KAu$_4$Ga$_4$ [No. 137] | Meep, on r²SCAN | extinction ratio of the wire-grid polariser at a wavelength of 248 nm: 14.7 dB | WGP transmittance at 248 nm: 39 %
Zr$_2$TaGe$_2$ [No. 127] | r²SCAN | calculated band gap: 0.00 eV